First-principles data

Cu4Y3Zn2 (110) surface (C2/m, No. 12), 15.5 Å thin film by HSE → calculated VBM–CBM gap 0.00 eV
PbMn2I6 (C2/m), sheet, 1 layer by MS0 (remark: doubtful: it includes the strain energy of another functional's geometry) → formation enthalpy -0.75 eV/atom
Ba2GaPdRh (P4/nmm, No. 129) by GGA-PBEsol → atomic volume 28.5 A^3/atom
CuAg3Cd2Ge2S4Se4 (C2) by HSE → atomic volume 24.0 A^3/atom